First-principles data

tetragonal Sr₂ZrSnO₆ [#87], -2.4% isotropic strain within the (100) plane | rigid-ion Morse (force field) | energy relative to the unstrained cell 16.57 meV/atom | mean in-plane stress, positive in tension -8.375 GPa
tetragonal HfZrGe₂O₈ [#82] | MACE-MPA-0+D3(BJ) (machine-learned potential) | bulk modulus 220 GPa